## La2Pt2Bi (space group P4/mbm)
r2SCAN+rVV10 results
average volume per atom: 25.1 Å³/atom

## niobium vanadium antimonide (NbV5Sb2) (space group P-4m2)
DFT-r2SCAN results
ε″ (interband, 0.5 eV): 82
ε″ (interband, 0.75 eV): 51
ε″ (interband, 1 eV): 40
ε″ (interband, 1.25 eV): 46
ε″ (interband, 1.5 eV): 38
ε″ (interband, 2 eV): 31